Calculated properties

crystal	symmetry	theory	remark	longitudinal optical phonon frequency at the Γ point [cm-1]
TiS3	P2_1/m	r²SCAN0	the highest of several in any direction	609
α-KHF2	I4/mcm	r²SCAN+D3	the highest of several in any direction	1713
Ba2CuTeO6	C2/m	HSE06+D3	the highest of several in any direction	782
ZnWO4	P2/c	revPBE	the highest of several in any direction	853
portlandite (Ca(OH)2)	-	PBE0	the highest of several in any direction	3883
BaMnO3	P6_3mc	revPBE	the highest of several in any direction	639
WOCl4	I4	r²SCAN0	the highest of several in any direction	987
brucite Mg(OH)2	P-3m1	PBE	the highest of several in any direction	3747
xenotime ErPO4	-	revPBE	the highest of several in any direction	1126
Ba3V2O8	R-3m	r²SCAN	the highest of several in any direction	936
CaWO4	I41/a	PBE0	the highest of several in any direction	922
La2Hf2O7 pyrochlore	-	r²SCAN+D4	the highest of several	650
LiV3O8	P21/m	PBE+U	the highest of several in any direction	1026
olivine LiNiPO4	-	PBE+U	the highest of several in any direction	1127
orthoferrite YFeO3	-	BLYP	the highest of several in any direction	530
ZnMn2O4	I41/amd	PBEsol	the highest of several in any direction	672